We ran DFT-HSE06 on a substitutional yttrium impurity at the germanium site in orthorhombic GeSe and found that its nearest-neighbour Y–Se distance, charge state +1 is 2.84 Å and its Y displacement from the ideal lattice site, charge state +1 is 0.58 Å.